Relaxed structures from a DFT study of Ti on Ga's site at the As core of the 90° Shockley partial in GaAs (F-43m)

They can include metastable forms and reference structures, such as a clean host or a free molecule. Learned potentials proposed many of the starting structures, and made any amorphous part.

The defect in the dipole's cell (As288Ga287Ti, charge +1), relaxed in r2SCAN:
576
Lattice="19.6274 -19.6999 0.0151 21.968 19.6999 -0.0305 0 0 16.0337" pbc="T T T"
Ga 22.723 -15.999 0.01
As 15.682 -13.53 0.01
As 22.623 -13.541 0.007
Ga 18.004 -12.708 0.011
As 10.982 -10.251 0.021
As 17.971 -10.248 0.007
As 24.876 -10.239 0.002
Ga 20.29 -9.434 0.006
As 20.323 -6.974 0.005
As 27.199 -6.995 0.009
Ga 8.597 -6.116 0.017
Ga 15.704 -6.138 0
Ga 22.636 -6.148 0.008
As 8.504 -3.66 0.017
As 22.76 -3.689 -0.001
As 29.567 -3.74 0.019
Ga 3.811 -2.866 0.014
Ga 18.188 -2.866 0
Ga 25.075 -2.856 -0.001
As 18.533 -0.422 0
Ga 1.106 0.415 0.021
As 35.447 2.828 0.003
As 21.14 2.873 -0.004
As 14.359 2.999 -0.01
Ga 16.641 3.748 -0.001
Ga 23.469 3.711 -0.007
Ga 37.76 3.714 -0.013
As 30.603 6.104 0.029
As 16.712 6.184 0.006
As 23.582 6.165 -0.003
Ga 19.005 6.99 -0.002
Ga 25.911 6.978 0.001
Ga 32.94 6.961 -0.001
As 12.138 9.405 -0.006
As 19.025 9.437 0.004
As 25.948 9.438 -0.002
Ga 14.437 10.197 0.028
Ga 21.322 10.265 -0.006
Ga 28.274 10.262 0.01
As 21.282 12.72 -0.009
As 28.248 12.726 -0.006
Ga 16.702 13.467 -0.006
Ga 23.585 13.544 -0.012
As 23.473 15.999 -0.022
Ga 18.852 16.802 -0.021
Ga 29.492 -6.192 0.068
As 3.446 -0.416 0.077
Ga 7.908 0.394 0.057
Ga 30.587 3.619 0.083
As 14.419 12.637 0.086
Ga 31.877 -3.008 0.223
Ga 13.887 0.616 0.268
As 32.431 -0.622 0.726
Ga 11.643 0.605 1.302
As 34.724 -0.614 1.743
Ga 12.18 -6.049 1.942
As 12.241 -3.567 1.851
As 28.79 -0.471 1.948
Ga 24.321 0.432 1.934
As 10.97 2.928 1.894
Ga 8.701 7.002 1.946
As 16.983 -16.815 2.011
Ga 19.289 -15.985 2.015
As 19.171 -13.533 2.012
As 26.044 -13.51 1.988
Ga 14.475 -12.741 2.016
Ga 21.476 -12.716 2.009
As 14.468 -10.26 2.008
As 21.438 -10.261 2.007
As 28.304 -10.264 1.991
Ga 30.611 -9.518 2.005
Ga 9.819 -9.387 2.029
Ga 16.803 -9.431 2.014
Ga 23.738 -9.435 2.008
As 30.613 -7.089 2.025
As 16.841 -6.963 2.018
As 23.765 -6.982 2.006
As 9.83 -6.896 2.016
Ga 26.064 -6.171 2.007
Ga 19.176 -6.15 2.011
As 5.024 -3.67 2.026
As 19.305 -3.69 2.015
As 26.163 -3.715 1.998
Ga 35.109 -3.032 2.01
Ga 21.638 -2.853 2.001
Ga 28.462 -2.923 2.016
Ga 14.683 -2.808 1.978
As 21.969 -0.407 1.983
Ga 17.499 0.412 2.03
Ga 39.274 0.433 1.971
As 4.237 2.869 1.999
As 17.716 2.869 2.004
As 24.635 2.876 1.986
Ga 34.159 3.579 2.008
Ga 6.491 3.748 1.96
Ga 20.017 3.7 2.003
Ga 27.006 3.673 1.996
Ga 13.211 3.815 1.968
As 27.089 6.141 1.999
As 34.103 6.077 1.994
As 13.271 6.237 2.002
As 20.128 6.155 2.003
Ga 29.437 6.946 2.039
Ga 15.576 6.979 2.011
Ga 22.435 6.989 2.002
As 15.583 9.416 2.029
As 22.472 9.446 2.001
As 29.465 9.432 2.013
Ga 17.873 10.239 2.009
Ga 24.788 10.272 2.001
As 17.836 12.687 2.011
As 24.761 12.733 1.996
Ga 20.121 13.525 1.997
Ga 27.08 13.57 2.001
As 20.004 15.978 1.983
Ga 22.286 16.817 1.98
As 21.957 19.273 1.985
Ga 32.895 -6.299 2.123
Ga 7.346 -2.793 2.063
As 15.21 -0.398 2.059
Ga 4.647 0.42 2.064
As 31.71 2.775 2.137
As 32.857 -3.87 2.243
As 7.03 -0.34 2.202
Ga 31.034 0.405 2.453
As 11.755 -0.362 3.631
Ga 11.192 -2.751 3.912
As 38.076 -0.428 3.913
Ga 27.642 0.413 3.901
Ga 35.697 0.42 3.88
Ga 9.857 3.794 3.923
As 9.846 6.228 3.941
As 20.44 -16.824 4.017
Ga 22.732 -15.998 4.02
As 15.678 -13.541 4.014
As 22.618 -13.546 4.014
Ga 18.001 -12.717 4.014
Ga 24.908 -12.727 4.007
As 10.984 -10.259 4.026
As 17.972 -10.259 4.012
As 24.863 -10.279 4.007
Ga 27.155 -9.483 3.997
Ga 13.307 -9.385 4.005
Ga 20.289 -9.441 4.01
As 20.325 -6.983 4.009
As 27.154 -7.048 4.004
As 13.325 -6.897 3.982
Ga 29.457 -6.329 4.013
Ga 22.634 -6.151 4.006
Ga 15.682 -6.107 4.02
Ga 8.675 -6.001 4.027
As 29.46 -3.916 3.996
As 36.238 -3.767 4.032
As 22.757 -3.696 4.001
As 15.778 -3.641 4.029
As 8.7 -3.493 4.03
Ga 3.785 -2.878 4.018
Ga 25.067 -2.869 3.995
Ga 18.158 -2.847 4.016
As 3.442 -0.423 4.017
As 25.345 -0.418 3.972
Ga 1.127 0.421 3.994
Ga 14.053 0.395 4.046
Ga 20.868 0.424 4.022
As 28.148 2.833 4.023
As 14.285 2.87 3.956
As 21.153 2.874 4.002
As 35.418 2.861 3.996
As 7.574 2.995 3.989
Ga 16.579 3.681 4.002
Ga 23.483 3.707 3.994
Ga 37.757 3.703 3.978
As 16.681 6.137 4.013
As 23.596 6.167 4
Ga 32.943 6.949 4.008
Ga 12.135 7.01 4.003
Ga 18.98 6.96 4.006
Ga 25.926 6.99 4.001
As 12.13 9.439 4.01
As 19.011 9.413 4.008
As 25.971 9.458 4
Ga 14.44 10.191 4.04
Ga 21.309 10.251 4.006
Ga 28.302 10.302 4.009
As 21.272 12.706 4.002
As 28.308 12.786 3.999
Ga 16.692 13.484 4.021
Ga 23.574 13.533 3.997
As 23.455 15.986 3.987
Ga 18.854 16.82 3.98
As 18.522 -0.404 4.074
Ga 30.57 3.617 4.131
As 30.598 6.101 4.073
As 14.426 12.621 4.083
Ga 31.669 -3.038 4.242
Ga 8.069 0.605 4.288
As 31.154 -0.636 4.769
Ga 10.308 0.595 5.326
As 28.85 -0.617 5.758
As 34.778 -0.477 5.926
Ga 39.252 0.422 5.928
As 10.941 2.919 5.905
As 16.961 -16.823 6.016
Ga 19.274 -15.996 6.02
As 19.161 -13.541 6.021
As 26.043 -13.508 6.024
Ga 14.512 -12.699 6.019
Ga 21.469 -12.725 6.019
As 21.43 -10.269 6.017
As 28.306 -10.266 5.999
As 14.487 -10.232 6.006
Ga 30.605 -9.491 6.027
Ga 9.819 -9.391 6.03
Ga 16.818 -9.422 6.015
Ga 23.728 -9.446 6.007
As 30.609 -7.059 6.027
As 16.855 -6.963 6.01
As 23.749 -6.995 6.01
As 9.83 -6.901 6.028
Ga 26.048 -6.2 6.001
Ga 12.176 -6.051 6.007
Ga 19.186 -6.149 6.012
As 26.123 -3.755 6.006
As 5 -3.7 6.014
As 19.315 -3.695 6.007
As 12.229 -3.564 6.004
Ga 28.417 -3.018 5.972
Ga 21.646 -2.859 6.005
Ga 35.082 -2.94 6.017
Ga 7.307 -2.813 6.013
As 21.985 -0.414 6.016
Ga 24.3 0.445 5.994
As 4.233 2.875 6.013
As 17.695 2.864 6.011
As 24.618 2.887 6.007
Ga 13.23 3.709 5.971
Ga 20.011 3.688 6.004
Ga 26.974 3.703 5.999
Ga 34.238 3.695 6.037
Ga 6.498 3.75 6.018
As 20.123 6.147 6.009
As 13.257 6.161 5.991
As 27.078 6.162 6.013
As 34.157 6.156 6.011
Ga 8.706 6.993 5.961
Ga 15.555 6.955 6.019
Ga 22.434 6.977 6.004
Ga 29.422 6.975 6.049
As 15.575 9.398 6.04
As 22.47 9.435 6.007
As 29.458 9.451 6.022
Ga 17.87 10.219 6.013
Ga 24.785 10.257 6.005
As 17.839 12.666 6.012
As 24.752 12.716 5.999
Ga 20.119 13.53 6.004
Ga 27.068 13.546 5.997
As 20.005 15.988 5.99
Ga 22.289 16.826 5.99
As 21.975 19.285 5.964
Ga 32.902 -6.287 6.093
Ga 14.64 -2.78 6.056
As 6.749 -0.403 6.094
Ga 4.469 0.411 6.054
Ga 17.323 0.419 6.071
As 32.869 -3.855 6.169
As 14.931 -0.331 6.196
As 31.91 2.828 6.15
Ga 32.554 0.45 6.454
As 10.198 -0.389 7.636
Ga 10.815 -2.776 7.912
As 25.501 -0.415 7.935
Ga 27.891 0.425 7.888
Ga 35.933 0.395 7.881
Ga 9.872 3.763 7.925
As 20.431 -16.826 8.026
Ga 22.723 -15.999 8.026
As 15.682 -13.529 8.027
As 22.623 -13.541 8.023
Ga 18.004 -12.708 8.028
Ga 24.904 -12.685 8.014
As 10.982 -10.25 8.038
As 17.971 -10.248 8.025
As 24.875 -10.239 8.013
Ga 13.316 -9.413 8.014
Ga 20.29 -9.434 8.022
Ga 27.176 -9.445 7.997
As 20.323 -6.974 8.023
As 27.195 -6.994 8.005
As 13.356 -6.941 7.99
Ga 29.486 -6.185 7.989
Ga 8.597 -6.116 8.034
Ga 15.704 -6.138 8.017
Ga 22.636 -6.147 8.012
As 36.227 -3.792 8.005
As 8.504 -3.66 8.033
As 15.831 -3.682 8.011
As 22.758 -3.688 8.015
As 29.564 -3.734 8.014
Ga 3.811 -2.866 8.031
Ga 18.188 -2.866 8.016
Ga 25.071 -2.852 7.996
As 18.533 -0.422 8.016
As 38.226 -0.435 7.965
Ga 1.106 0.415 8.038
Ga 20.851 0.425 7.999
As 35.447 2.829 8.02
As 7.629 2.876 7.998
As 21.141 2.873 8.012
As 28.185 2.86 7.981
As 14.36 2.999 8.007
Ga 16.641 3.748 8.016
Ga 23.469 3.711 8.009
Ga 37.761 3.714 8.004
As 30.603 6.107 8.047
As 9.84 6.2 7.96
As 16.712 6.184 8.022
As 23.582 6.164 8.014
Ga 12.137 6.969 7.994
Ga 19.005 6.99 8.015
Ga 25.911 6.978 8.019
Ga 32.941 6.962 8.016
As 12.136 9.408 7.999
As 19.025 9.437 8.02
As 25.948 9.438 8.015
Ga 14.434 10.2 8.045
Ga 21.322 10.265 8.011
Ga 28.274 10.262 8.027
As 21.282 12.72 8.008
As 28.248 12.726 8.011
Ga 16.695 13.468 8.011
Ga 23.585 13.544 8.005
As 23.473 15.999 7.995
Ga 18.851 16.801 7.997
As 3.446 -0.416 8.094
Ga 7.908 0.394 8.074
Ga 30.587 3.622 8.1
As 14.407 12.641 8.083
Ga 31.876 -3.007 8.223
Ga 13.888 0.616 8.285
As 32.433 -0.623 8.735
Ga 11.643 0.604 9.319
As 34.723 -0.612 9.759
As 12.241 -3.568 9.868
Ga 24.321 0.432 9.947
As 10.97 2.927 9.911
As 16.984 -16.814 10.028
Ga 19.29 -15.984 10.032
As 19.172 -13.531 10.029
As 26.044 -13.509 10.003
Ga 14.475 -12.741 10.032
Ga 21.478 -12.715 10.025
As 14.468 -10.26 10.026
As 21.441 -10.259 10.024
As 28.302 -10.264 9.998
Ga 30.615 -9.539 10.016
Ga 9.819 -9.387 10.046
Ga 16.803 -9.431 10.031
Ga 23.741 -9.435 10.019
As 30.605 -7.076 9.988
As 16.841 -6.963 10.035
As 23.761 -6.981 10.02
As 9.83 -6.896 10.033
Ga 26.052 -6.156 9.982
Ga 19.176 -6.149 10.028
Ga 12.18 -6.049 9.96
As 5.025 -3.67 10.043
As 19.304 -3.69 10.033
As 26.152 -3.705 10.009
Ga 35.111 -3.029 10.026
Ga 21.637 -2.853 10.016
Ga 28.444 -2.905 9.985
Ga 14.683 -2.809 9.995
As 28.788 -0.461 9.96
As 21.969 -0.406 10
Ga 17.499 0.411 10.047
Ga 39.274 0.434 9.987
As 4.237 2.87 10.015
As 17.716 2.868 10.02
As 24.635 2.876 10.003
Ga 34.16 3.578 10.024
Ga 6.492 3.747 9.976
Ga 20.018 3.699 10.019
Ga 27.006 3.672 10.013
Ga 13.212 3.814 9.985
As 27.089 6.14 10.017
As 34.103 6.076 10.011
As 13.272 6.235 10.017
As 20.128 6.154 10.019
Ga 8.703 6.997 9.96
Ga 15.577 6.978 10.027
Ga 22.435 6.989 10.019
As 15.585 9.416 10.043
As 22.473 9.446 10.018
As 29.464 9.432 10.031
Ga 17.875 10.238 10.025
Ga 24.788 10.272 10.018
As 17.835 12.687 10.025
As 24.762 12.732 10.012
Ga 20.121 13.525 10.014
Ga 27.081 13.57 10.018
As 20.005 15.978 10.001
Ga 22.286 16.817 9.997
As 21.958 19.274 10.002
Ga 32.918 -6.295 10.134
Ga 7.346 -2.793 10.08
As 15.211 -0.399 10.076
Ga 4.648 0.421 10.081
Ga 29.437 6.946 10.057
As 32.853 -3.869 10.249
As 7.031 -0.34 10.219
As 31.709 2.772 10.155
Ga 31.039 0.398 10.462
As 11.756 -0.363 11.649
Ga 11.192 -2.752 11.929
As 38.076 -0.428 11.93
Ga 27.639 0.408 11.919
Ga 35.697 0.42 11.897
Ga 9.858 3.794 11.94
As 20.442 -16.822 12.034
Ga 22.735 -15.995 12.037
As 15.678 -13.541 12.031
As 22.621 -13.542 12.03
Ga 18.002 -12.717 12.031
Ga 24.914 -12.727 12.024
As 10.983 -10.261 12.043
As 17.973 -10.258 12.029
As 24.864 -10.272 12.024
Ga 27.165 -9.502 12.014
Ga 13.306 -9.385 12.022
Ga 20.291 -9.44 12.028
As 20.328 -6.982 12.027
As 27.138 -7.03 12.019
As 13.325 -6.897 11.999
Ti 29.486 -6.352 12.045
Ga 15.681 -6.107 12.037
Ga 22.637 -6.148 12.024
Ga 8.675 -6.001 12.044
As 29.435 -3.917 11.994
As 36.237 -3.767 12.048
As 22.755 -3.694 12.019
As 15.778 -3.641 12.046
As 8.7 -3.494 12.047
Ga 3.786 -2.878 12.035
Ga 25.062 -2.866 12.014
Ga 18.158 -2.846 12.034
As 3.443 -0.423 12.034
As 25.342 -0.417 11.989
Ga 1.128 0.422 12.011
Ga 20.868 0.424 12.038
As 28.148 2.828 12.041
As 14.286 2.868 11.973
As 21.153 2.874 12.019
As 35.419 2.86 12.013
As 7.574 2.995 12.005
Ga 16.58 3.68 12.018
Ga 23.483 3.706 12.012
Ga 37.759 3.703 11.995
As 16.683 6.136 12.029
As 9.846 6.229 11.958
As 23.596 6.166 12.017
Ga 32.942 6.947 12.025
Ga 12.137 7.005 12.019
Ga 18.981 6.96 12.023
Ga 25.926 6.99 12.018
As 12.136 9.439 12.025
As 19.013 9.413 12.024
As 25.971 9.458 12.017
Ga 21.31 10.251 12.022
Ga 28.302 10.302 12.027
As 21.273 12.706 12.017
As 28.308 12.786 12.016
Ga 16.698 13.483 12.037
Ga 23.575 13.533 12.013
As 23.456 15.987 12.003
Ga 18.854 16.821 11.997
As 18.522 -0.404 12.091
Ga 14.053 0.393 12.063
Ga 30.569 3.614 12.148
As 30.597 6.098 12.089
Ga 14.448 10.185 12.056
As 14.429 12.617 12.101
Ga 31.682 -3.046 12.26
Ga 8.07 0.605 12.304
As 31.152 -0.647 12.783
Ga 10.308 0.595 13.343
As 28.853 -0.625 13.775
As 34.78 -0.479 13.943
Ga 39.252 0.422 13.945
As 10.941 2.919 13.922
As 16.961 -16.823 14.032
Ga 19.275 -15.996 14.037
As 19.162 -13.54 14.038
As 26.043 -13.507 14.043
Ga 14.51 -12.701 14.035
Ga 21.471 -12.725 14.037
As 21.431 -10.268 14.034
As 28.306 -10.265 14.025
As 14.486 -10.234 14.022
Ga 30.613 -9.515 14.05
Ga 9.819 -9.391 14.047
Ga 16.817 -9.422 14.032
Ga 23.732 -9.448 14.031
As 16.855 -6.963 14.026
As 23.746 -6.997 14.031
As 9.829 -6.901 14.045
Ga 12.176 -6.051 14.024
Ga 19.187 -6.149 14.029
As 26.119 -3.751 14.026
As 5 -3.7 14.031
As 19.315 -3.695 14.025
As 12.229 -3.565 14.021
Ga 28.414 -3.021 14.025
Ga 21.646 -2.859 14.026
Ga 35.084 -2.941 14.034
Ga 7.307 -2.813 14.03
As 21.985 -0.414 14.034
Ga 24.299 0.444 14.014
As 4.234 2.876 14.03
As 17.695 2.864 14.028
As 24.618 2.886 14.024
Ga 6.499 3.75 14.035
Ga 13.231 3.706 13.986
Ga 20.011 3.688 14.021
Ga 26.973 3.701 14.017
As 20.123 6.147 14.026
As 13.258 6.158 14.007
As 27.078 6.16 14.03
As 34.155 6.152 14.028
Ga 8.708 6.989 13.98
Ga 15.557 6.952 14.035
Ga 22.434 6.977 14.021
As 22.47 9.435 14.023
As 29.458 9.45 14.039
Ga 17.873 10.219 14.029
Ga 24.785 10.258 14.021
As 17.842 12.666 14.028
As 24.752 12.716 14.016
Ga 20.121 13.531 14.019
Ga 27.068 13.547 14.014
As 20.006 15.988 14.006
Ga 22.29 16.827 14.006
As 21.975 19.286 13.981
As 30.624 -7.051 14.105
Ga 32.942 -6.287 14.127
Ga 26.039 -6.191 14.059
Ga 14.639 -2.78 14.073
As 6.749 -0.403 14.11
Ga 4.47 0.412 14.071
Ga 17.323 0.42 14.088
Ga 34.236 3.69 14.054
Ga 29.421 6.974 14.065
As 15.579 9.396 14.057
As 32.867 -3.857 14.196
As 14.931 -0.331 14.213
As 31.907 2.818 14.165
Ga 32.556 0.439 14.475
As 10.198 -0.389 15.652
Ga 10.815 -2.776 15.929
Ga 27.888 0.42 15.92
Ga 35.932 0.394 15.901
Ga 9.872 3.763 15.941
As 20.431 -16.826 16.043
Ga 24.905 -12.685 16.035
Ga 13.316 -9.414 16.031
Ga 27.177 -9.446 16.03
As 13.356 -6.942 16.006
As 36.228 -3.793 16.022
As 15.831 -3.682 16.028
As 25.5 -0.418 15.955
As 38.226 -0.435 15.982
Ga 20.85 0.425 16.017
As 7.629 2.876 16.015
As 28.184 2.857 15.997
As 9.84 6.2 15.979
Ga 12.138 6.967 16.008
